Q: What does transition-state theory on rev-vdW-DF2//r²SCAN+rVV10 give for the reaction HfCp(NMe2)3 → Hf(C5H5)(NMe2)2* + NMe2* (HfCp(NMe2)3 = (cyclopentadienyl)tris(dimethylamido)hafnium) at a full inhibitor layer of 1,3-dimethylimidazol-2-ylidene (bound by IMe → C5H7N2* + ½ H2; 3.8 per nm²), less one molecule per cell, on bare Ru(0001) (1.57 nm² cell, gas at 10 Pa) (remark: not checked against measurements; a product has no bond to the surface, and might desorb; the product can fall back, so it assumes a further step that takes 1 s; with estimated vibrations)?
A: The common logarithm of the net per-site reaction rate in s⁻¹ at 150 °C, competition from other reactions ignored is -31.2, the common logarithm of the net per-site reaction rate in s⁻¹ at 250 °C, competition from other reactions ignored is -29.1 and the common logarithm of the net per-site reaction rate in s⁻¹ at 350 °C, competition from other reactions ignored is -27.7.

Task: estimate the transition-state theory on HSE06-D3(BJ)//r²SCAN+rVV10 result for the reaction GeH4 → GeH3* + H* (with the H going to the surface's O, opening one of the surface's Si-O bonds) on dried non-crystalline SiO2 featuring exposed, strained Si sites and free OH groups at an areal density of 1.4 nm⁻² (supercell area 1.45 nm², p_gas = 10 Pa) (remark: r2SCAN+rVV10 missed its lab check on sticking probabilities; one patch of a glass that a learned potential made; the slab has a lower form).
Answer: common logarithm of the net per-site reaction rate in s⁻¹ at 150 °C, competition from other reactions ignored -9.1, common logarithm of the net per-site reaction rate in s⁻¹ at 250 °C, competition from other reactions ignored -7.0, common logarithm of the net per-site reaction rate in s⁻¹ at 350 °C, competition from other reactions ignored -5.5 and common logarithm of the net per-site reaction rate in s⁻¹ at 450 °C, competition from other reactions ignored -4.4

Q: What does transition-state theory on rev-vdW-DF2//r²SCAN+rVV10 give for the reaction N-H* + SiH3Me → N-SiH2Me* + H2 (SiH3Me = methylsilane) on amorphous Si3N4 with 4.3×10¹⁴ cm⁻² NH2 and 4.3×10¹⁴ cm⁻² NH (supercell area 1.16 nm², p_gas = 10 Pa) (remark: this method missed its lab check on sticking probabilities; its edge-sharing tetrahedra may be unusually reactive; one patch of a glass that a learned potential made; the slab has a lower form)?
A: The common logarithm of the net per-site reaction rate in s⁻¹ at 150 °C, competition from other reactions ignored is -12.8, the common logarithm of the net per-site reaction rate in s⁻¹ at 250 °C, competition from other reactions ignored is -10.5, the common logarithm of the net per-site reaction rate in s⁻¹ at 350 °C, competition from other reactions ignored is -8.9 and the common logarithm of the net per-site reaction rate in s⁻¹ at 450 °C, competition from other reactions ignored is -7.8.

Task: estimate the transition-state theory on r²SCAN+rVV10 result for the reaction Si-H* + SiCl4 → Si-SiCl3* + HCl on H-terminated Si(100)-(2×1), one H per surface dimer atom (supercell area 1.18 nm², p_gas = 10 Pa) (remark: this method missed its lab check on sticking probabilities; an upper limit; other bonds change too; with estimated vibrations).
Answer: common logarithm of the net per-site reaction rate in s⁻¹ at 150 °C, competition from other reactions ignored -20.4, common logarithm of the net per-site reaction rate in s⁻¹ at 250 °C, competition from other reactions ignored -16.5, common logarithm of the net per-site reaction rate in s⁻¹ at 350 °C, competition from other reactions ignored -13.7 and common logarithm of the net per-site reaction rate in s⁻¹ at 450 °C, competition from other reactions ignored -11.8

Q: What does transition-state theory on ωB97M-V//r²SCAN+rVV10 give for the reaction N-H* + RuCpEt(CO)2 → N-Ru(C5H5)(CO)2* + C2H6 (RuCpEt(CO)2 = dicarbonyl(cyclopentadienyl)(ethyl)ruthenium) on AlN(0001), with NH2 on three in four of the top Al atoms and NH3 on the rest (1.00 nm² cell, gas at 10 Pa) (remark: r2SCAN+rVV10 missed its lab check on sticking probabilities; a lower path may exist; the polar slab has an unscreened field; with estimated vibrations)?
A: The common logarithm of the net per-site reaction rate in s⁻¹ at 150 °C, competition from other reactions ignored is -26.9, the common logarithm of the net per-site reaction rate in s⁻¹ at 250 °C, competition from other reactions ignored is -21.8, the common logarithm of the net per-site reaction rate in s⁻¹ at 350 °C, competition from other reactions ignored is -18.3 and the common logarithm of the net per-site reaction rate in s⁻¹ at 450 °C, competition from other reactions ignored is -15.7.

Task: estimate the transition-state theory on HSE06-D3(BJ)//r²SCAN+rVV10 result for the reaction [C5H5N]* + Mo(CO)6 → [C5H5N]Mo(CO)5* + CO at a full inhibitor layer of pyridine (bound by pyridine → pyridine*; 0.9 per nm²) on OH-terminated amorphous Al2O3 (7.2 OH nm⁻²) (supercell area 1.11 nm², p_gas = 10 Pa) (remark: not checked against measurements; a product has no bond to the surface, and might desorb; from a constrained structure, not a true saddle; one patch of a glass that a learned potential made; other bonds change too; the slab has a lower form; with estimated vibrations).
Answer: common logarithm of the net per-site reaction rate in s⁻¹ at 150 °C, competition from other reactions ignored -18.5, common logarithm of the net per-site reaction rate in s⁻¹ at 250 °C, competition from other reactions ignored -15.0 and common logarithm of the net per-site reaction rate in s⁻¹ at 350 °C, competition from other reactions ignored -12.6

Task: estimate the transition-state theory on HSE06-D3(BJ)//r²SCAN+rVV10 result for the reaction butanal → butanal* (bound by its C and its O) on a-WO3 with 4.1 OH/nm² (W native oxide model) (supercell area 1.46 nm², p_gas = 10 Pa) (remark: r2SCAN+rVV10 missed its lab check on sticking probabilities; a higher saddle may lie on the way; an unconfirmed saddle; from a constrained structure, not a true saddle; one patch of a glass that a learned potential made; the product can fall back, so it assumes a further step that takes 1 s; with estimated vibrations).
Answer: common logarithm of the net per-site reaction rate in s⁻¹ at 150 °C, competition from other reactions ignored -9.2, common logarithm of the net per-site reaction rate in s⁻¹ at 250 °C, competition from other reactions ignored -10.3, common logarithm of the net per-site reaction rate in s⁻¹ at 350 °C, competition from other reactions ignored -11.0 and common logarithm of the net per-site reaction rate in s⁻¹ at 450 °C, competition from other reactions ignored -11.5

Q: What does transition-state theory on rev-vdW-DF2//r²SCAN+rVV10 give for the reaction Ru(EtCp)(dmpd) → Ru(EtCp)* + dmpd* (Ru(EtCp)(dmpd) = (2,4-dimethylpentadienyl)(ethylcyclopentadienyl)ruthenium) at a full inhibitor layer of butanal (bound by butanal → C4H7O* + ½ H2; 5.6 per nm²) on clean TiN(100) surface (supercell area 1.78 nm², p_gas = 10 Pa) (remark: not checked against measurements; a surface atom is drawn up, over an unknown barrier; from a constrained structure, not a true saddle; the final products' energy is unknown; the inhibitors move aside, over an unknown barrier; with estimated vibrations)?
A: The common logarithm of the net per-site reaction rate in s⁻¹ at 150 °C, competition from other reactions ignored is -90.5, the common logarithm of the net per-site reaction rate in s⁻¹ at 250 °C, competition from other reactions ignored is -73.5 and the common logarithm of the net per-site reaction rate in s⁻¹ at 350 °C, competition from other reactions ignored is -61.9.

Task: estimate the transition-state theory on optB88-vdW//r²SCAN+rVV10 result for the reaction Ru(tmm)(CO)3 → Ru(tmm)(CO)2* + CO (Ru(tmm)(CO)3 = tricarbonyl(trimethylenemethane)ruthenium) at a full inhibitor layer of (dimethylamino)trimethylsilane (bound by SiMe3(NMe2) + H* → SiC3H9* + C2H7N; 2.8 per nm²) on Cu2O(100) slab with 5.6 bridge-bonded OH per nm² (native Cu oxide model) (supercell area 1.43 nm², p_gas = 10 Pa) (remark: not checked against measurements; from a constrained structure, not a true saddle; the final products' energy is unknown; with estimated vibrations).
Answer: common logarithm of the net per-site reaction rate in s⁻¹ at 150 °C, competition from other reactions ignored -42.9, common logarithm of the net per-site reaction rate in s⁻¹ at 250 °C, competition from other reactions ignored -34.9 and common logarithm of the net per-site reaction rate in s⁻¹ at 350 °C, competition from other reactions ignored -29.5

Task: estimate the transition-state theory on rev-vdW-DF2//r²SCAN+rVV10 result for the reaction [C5H7O2]* + Mo(NMe2)4 → NMe2* + [C5H7O2]Mo(NMe2)3* (Mo(NMe2)4 = tetrakis(dimethylamido)molybdenum) at a full inhibitor layer of acetylacetone (enol) (bound by Hacac → C5H7O2* + ½ H2; 2.7 per nm²) on W (110), bare (supercell area 1.48 nm², p_gas = 10 Pa) (remark: not checked against measurements; from a constrained structure, not a true saddle; the final products' energy is unknown; with estimated vibrations).
Answer: common logarithm of the net per-site reaction rate in s⁻¹ at 150 °C, competition from other reactions ignored -52.0, common logarithm of the net per-site reaction rate in s⁻¹ at 250 °C, competition from other reactions ignored -43.3 and common logarithm of the net per-site reaction rate in s⁻¹ at 350 °C, competition from other reactions ignored -37.3

Task: estimate the transition-state theory on HSE06-D3(BJ)//r²SCAN+rVV10 result for the reaction Ru(tmm)(CO)3 → Ru(tmm)(CO)2* + CO (Ru(tmm)(CO)3 = tricarbonyl(trimethylenemethane)ruthenium) at a full inhibitor layer of trimethoxy(propyl)silane (bound by Si(nPr)(OMe)3 + H* → SiC5H13O2* + CH4O; 1.6 per nm²), less one molecule per cell, on OH-terminated amorphous Ta2O5 (4.7 OH nm⁻²) (supercell area 1.27 nm², p_gas = 10 Pa) (remark: not checked against measurements; an unconfirmed saddle; one patch of a glass that a learned potential made; the slab has a lower form; with estimated vibrations).
Answer: common logarithm of the net per-site reaction rate in s⁻¹ at 150 °C, competition from other reactions ignored -11.8, common logarithm of the net per-site reaction rate in s⁻¹ at 250 °C, competition from other reactions ignored -9.7 and common logarithm of the net per-site reaction rate in s⁻¹ at 350 °C, competition from other reactions ignored -8.3

Task: estimate the transition-state theory on optB88-vdW//r²SCAN+rVV10 result for the reaction O-H* + MoO2(acac)2 → O-MoO2(acac)* + Hacac (MoO2(acac)2 = bis(acetylacetonato)dioxomolybdenum) on OH-terminated amorphous TiO2 (4.1 OH nm⁻²) (supercell area 1.46 nm², p_gas = 10 Pa) (remark: r2SCAN+rVV10 missed its lab check on sticking probabilities; a lower path may exist; a lower, reacted state exists; one patch of a glass that a learned potential made; the saddle may be that of another motion; with estimated vibrations).
Answer: common logarithm of the net per-site reaction rate in s⁻¹ at 150 °C, competition from other reactions ignored 3.0, common logarithm of the net per-site reaction rate in s⁻¹ at 250 °C, competition from other reactions ignored 4.0, common logarithm of the net per-site reaction rate in s⁻¹ at 350 °C, competition from other reactions ignored 3.8 and common logarithm of the net per-site reaction rate in s⁻¹ at 450 °C, competition from other reactions ignored 3.0

Task: estimate the transition-state theory on ωB97M-V//r²SCAN+rVV10 result for the reaction [C4H10O3P]H* + Ru(EtCp)2 → [C4H10O3P]Ru(EtCp)* + EtCpH (Ru(EtCp)2 = bis(ethylcyclopentadienyl)ruthenium) at a full inhibitor layer of butylphosphonic acid (bound by BuPO3H2 + OH* → PC4H10O3* + H2O; 3.3 per nm²) on OH-terminated amorphous HfO2 (6.7 OH nm⁻²) (supercell area 1.19 nm², p_gas = 10 Pa) (remark: not checked against measurements; from a constrained structure, not a true saddle; one patch of a glass that a learned potential made; with estimated vibrations).
Answer: common logarithm of the net per-site reaction rate in s⁻¹ at 150 °C, competition from other reactions ignored -26.9, common logarithm of the net per-site reaction rate in s⁻¹ at 250 °C, competition from other reactions ignored -22.2 and common logarithm of the net per-site reaction rate in s⁻¹ at 350 °C, competition from other reactions ignored -18.9

Q: What does transition-state theory on optB88-vdW//r²SCAN+rVV10 give for the reaction O-[C4H12NSi]* + MoO2Cl2 → O-MoOCl2(O[C4H12NSi])* at a full inhibitor layer of bis(dimethylamino)dimethylsilane (bound by SiMe2(NMe2)2 + H* → SiC4H12N* + C2H7N; 2.3 per nm²), less one molecule per cell, on hydroxylated m-ZrO2(-111) with 4.5 bridging OH/nm² (supercell area 1.33 nm², p_gas = 10 Pa) (remark: not checked against measurements; other bonds change too; the product can fall back, so it assumes a further step that takes 1 s; with estimated vibrations)?
A: The common logarithm of the net per-site reaction rate in s⁻¹ at 250 °C, competition from other reactions ignored is -18.3, the common logarithm of the net per-site reaction rate in s⁻¹ at 400 °C, competition from other reactions ignored is -14.2 and the common logarithm of the net per-site reaction rate in s⁻¹ at 550 °C, competition from other reactions ignored is -11.7.

Task: estimate the transition-state theory on rev-vdW-DF2//r²SCAN+rVV10 result for the reaction Hf(NMe2)4 → Hf(NMe2)3* + NMe2* (Hf(NMe2)4 = tetrakis(dimethylamido)hafnium) at a full inhibitor layer of (dimethylamino)dimethyl(octyl)silane (bound by SiMe2(nOct)(NMe2) → SiC12H28N* + ½ H2; 1.3 per nm²) on bare Cu(111) (1.48 nm² cell, gas at 10 Pa) (remark: not checked against measurements; an unconfirmed saddle; the inhibitors move aside, over an unknown barrier; the product can fall back, so it assumes a further step that takes 1 s; with estimated vibrations).
Answer: common logarithm of the net per-site reaction rate in s⁻¹ at 150 °C, competition from other reactions ignored -29.6, common logarithm of the net per-site reaction rate in s⁻¹ at 250 °C, competition from other reactions ignored -27.4 and common logarithm of the net per-site reaction rate in s⁻¹ at 350 °C, competition from other reactions ignored -26.0

Q: What does transition-state theory on HSE06-D3(BJ)//r²SCAN+rVV10 give for the reaction HfCp(OMe)3 → Hf(C5H5)(OMe)2* + OMe* (HfCp(OMe)3 = (cyclopentadienyl)trimethoxohafnium) on OH-covered wurtzite CoO(0001) (5.7 bridging OH/nm²) as a model for the native oxide on Co (supercell area 1.40 nm², p_gas = 10 Pa) (remark: r2SCAN+rVV10 missed its lab check on sticking probabilities; includes a rearrangement of the surface; other bonds change too; the product can fall back, so it assumes a further step that takes 1 s; the saddle may be that of another motion; with estimated vibrations)?
A: The common logarithm of the net per-site reaction rate in s⁻¹ at 150 °C, competition from other reactions ignored is 1.7, the common logarithm of the net per-site reaction rate in s⁻¹ at 250 °C, competition from other reactions ignored is 0.5, the common logarithm of the net per-site reaction rate in s⁻¹ at 350 °C, competition from other reactions ignored is -2.6 and the common logarithm of the net per-site reaction rate in s⁻¹ at 450 °C, competition from other reactions ignored is -4.9.

Q: What does transition-state theory on r²SCAN+rVV10 give for the reaction Mo(NtBu)2(NMe2)2 → Mo(NtBu)2(NMe2)* + NMe2* (Mo(NtBu)2(NMe2)2 = bis(tert-butylimido)bis(dimethylamido)molybdenum) at a full inhibitor layer of butylphosphonic acid (bound by BuPO3H2 → PC4H10O3* + ½ H2; 5.9 per nm²), less one molecule per cell, on Mo (110), bare (supercell area 1.54 nm², p_gas = 10 Pa) (remark: not checked against measurements; a surface atom is drawn up, over an unknown barrier; from a constrained structure, not a true saddle; its electronic state is in doubt; the final products' energy is unknown; the inhibitors move aside, over an unknown barrier; the reference layer relaxed to a lower form; the top may be a constrained point on the way into the layer; with estimated vibrations)?
A: The common logarithm of the net per-site reaction rate in s⁻¹ at 150 °C, competition from other reactions ignored is -101.1, the common logarithm of the net per-site reaction rate in s⁻¹ at 250 °C, competition from other reactions ignored is -83.0 and the common logarithm of the net per-site reaction rate in s⁻¹ at 350 °C, competition from other reactions ignored is -70.6.